{"formula": "NaAlOS", "sg": "Pmc2_1", "xc": "r2SCAN", "number of electrons in occupied 3p states per Al atom": 1.1, "normalized first moment of the occupied Al 3p projected density of states about the VBM [eV]": -4.85, "number of electrons in occupied 2p states per O atom": 5.3, "normalized first moment of the occupied O 2p projected density of states about the VBM [eV]": -2.84, "number of electrons in occupied 3p states per S atom": 5.0, "normalized first moment of the occupied S 3p projected density of states about the VBM [eV]": -1.37}
{"formula": "Ba3ZnMo2O9", "sg": "C2", "xc": "r2SCAN+U shifted to the HSE06 gap", "long-wavelength index of refraction": 2.39, "electronic contribution to the dielectric constant": 5.70, "RI at 589 nm": 2.05, "double refraction at long wavelengths": 0.047, "birefringence value (Δn) at λ = 589 nm": 1.017, "photon energy hν at the 1 per micron onset of direct absorption [eV]": 1.87}